First-principles data

GGA-PBE gives Ga1 Pd3 [#62] a bulk modulus K of 150 GPa. GGA-PBE predicts that Ni1 O4 S1 [#63] has a bulk modulus K of 79 GPa. r²SCAN predicts that CaPtPb [Pnma] has a bulk modulus K of 75 GPa. GGA-PBE gives Mn4 S1 Si3 [#146] a bulk modulus K of 186 GPa.